Calculated properties

| Formula | Space group | System | Theory | Remark | Result |
|---|---|---|---|---|---|
| Cs2RbAsF6 | Fm-3m | - | hybrid DFT (HSE06) | - | mean atomic volume 21.5 Å³ per atom |
| In4AlSbP4 | Imm2 | - | r2SCAN+D3(BJ) | - | harmonic average of the effective mass of holes over crystal directions 0.198 m0; enthalpy of mixing ΔH_mix from the Imm2 end members In4AlSb5 and In4AlP5 27.91 meV atom⁻¹ |
| Ba2As | Fm-3m | - | DFT (r2SCAN) | doubtful: two programs disagree under PBEsol | λ 0.316 |
| PdSn2 | Fm-3m | - | DFT-PBEsol | - | highest Gamma-point phonon wavenumber of the calculated cell 166.5 cm^-1 |
| Ca2BrCl7 | P1 | - | DFT-PBEsol | doubtful | electron effective mass m* 0.98 m0 |
| BaFe2PAs | I4mm | +0.75% uniaxial strain along [100] | DFT (r2SCAN) | - | lowest optical phonon frequency at Γ (imaginary shown as negative) 95.30 cm^-1 |
| NaIF2 | P63/mmc | - | DFT-PBEsol | - | harmonic average of the effective mass of holes over crystal directions 0.793 m0 |
| ScInN2 | R-3m | - | DFT-PBEsol | - | elastic tensor component C13 99.98 GPa; elastic tensor component C33 374.3 GPa; elastic tensor component C44 103.7 GPa; Voigt-Reuss-Hill Poisson ratio ν_VRH 0.243; polycrystalline P-wave velocity 7.372 km s⁻¹; aggregate shear-wave velocity VS 4.293 km s⁻¹ |